First-principles data

[DFT (r2SCAN)] ScZr6In (P-6m2): mean Bader basin volume V_Bader of Sc = 13.5 Å3, mean Bader basin volume V_Bader of Zr = 23.8 Å3, mean Bader basin volume V_Bader of In = 27.8 Å3
[r2SCAN+U] Mg6MnFeO8 (P4/mmm): mean Bader basin volume V_Bader of Mg = 4.6 Å3, mean Bader basin volume V_Bader of Mn = 8.9 Å3, mean Bader basin volume V_Bader of Fe = 8.8 Å3, mean Bader basin volume V_Bader of O = 13.8 Å3
[DFT (r2SCAN)] LaCeS2F2 (P4mm): mean Bader basin volume V_Bader of La = 18.6 Å3, mean Bader basin volume V_Bader of Ce = 18.2 Å3, mean Bader basin volume V_Bader of S = 26.0 Å3, mean Bader basin volume V_Bader of F = 12.0 Å3
[DFT (r2SCAN)] Mg3PtBi (P21/m): mean Bader basin volume V_Bader of Mg = 7.6 Å3, mean Bader basin volume V_Bader of Pt = 36.9 Å3, mean Bader basin volume V_Bader of Bi = 53.7 Å3
[r2SCAN+rVV10] TlCuHfTe2Se (Cmcm): mean Bader basin volume V_Bader of Tl = 28.4 Å3, mean Bader basin volume V_Bader of Cu = 14.2 Å3, mean Bader basin volume V_Bader of Hf = 14.4 Å3, mean Bader basin volume V_Bader of Te = 35.8 Å3, mean Bader basin volume V_Bader of Se = 26.9 Å3
[r2SCAN+rVV10] Sr6RhAu (C2/m): mean Bader basin volume V_Bader of Sr = 36.8 Å3, mean Bader basin volume V_Bader of Rh = 63.0 Å3, mean Bader basin volume V_Bader of Au = 58.8 Å3
[DFT (r2SCAN)] TaW (P4/nmm): mean Bader basin volume V_Bader of Ta = 16.0 Å3, mean Bader basin volume V_Bader of W = 17.7 Å3
[DFT (r2SCAN)] Ag5Au5Zn2 (C2/m): mean Bader basin volume V_Bader of Ag = 16.1 Å3, mean Bader basin volume V_Bader of Au = 19.5 Å3, mean Bader basin volume V_Bader of Zn = 12.1 Å3
[DFT (r2SCAN)] Ti13Rh8Al9 (R3m): mean Bader basin volume V_Bader of Ti = 11.2 Å3, mean Bader basin volume V_Bader of Rh = 28.8 Å3, mean Bader basin volume V_Bader of Al = 9.6 Å3
[DFT (r2SCAN)] ScNiCu2 (I4/mmm): mean Bader basin volume V_Bader of Sc = 9.8 Å3, mean Bader basin volume V_Bader of Ni = 14.8 Å3, mean Bader basin volume V_Bader of Cu = 14.1 Å3
[DFT (r2SCAN)] Ba2AgGa4Sn3 (P-4m2): mean Bader basin volume V_Bader of Ba = 28.1 Å3, mean Bader basin volume V_Bader of Ag = 25.5 Å3, mean Bader basin volume V_Bader of Ga = 22.5 Å3, mean Bader basin volume V_Bader of Sn = 30.0 Å3
[r2SCAN+rVV10] Cs2Cu2PdBr6 (C2/m): mean Bader basin volume V_Bader of Cs = 36.9 Å3, mean Bader basin volume V_Bader of Cu = 15.3 Å3, mean Bader basin volume V_Bader of Pd = 20.0 Å3, mean Bader basin volume V_Bader of Br = 34.0 Å3
[r2SCAN+rVV10] Li2(NH3)8Te2 (P-1): mean Bader basin volume V_Bader of Li = 3.2 Å3, mean Bader basin volume V_Bader of N = 19.2 Å3, mean Bader basin volume V_Bader of H = 4.2 Å3, mean Bader basin volume V_Bader of Te = 47.7 Å3
[r2SCAN+rVV10] Ba3SnI8 (C222): mean Bader basin volume V_Bader of Ba = 29.5 Å3, mean Bader basin volume V_Bader of Sn = 25.6 Å3, mean Bader basin volume V_Bader of I = 59.0 Å3
[DFT (r2SCAN)] MnNi2PdPt (P21/m): mean Bader basin volume V_Bader of Mn = 10.3 Å3, mean Bader basin volume V_Bader of Ni = 11.1 Å3, mean Bader basin volume V_Bader of Pd = 15.4 Å3, mean Bader basin volume V_Bader of Pt = 18.1 Å3
[DFT (r2SCAN)] Yb4Hf3O12 (P-1): mean Bader basin volume V_Bader of Yb = 12.1 Å3, mean Bader basin volume V_Bader of Hf = 10.2 Å3, mean Bader basin volume V_Bader of O = 13.5 Å3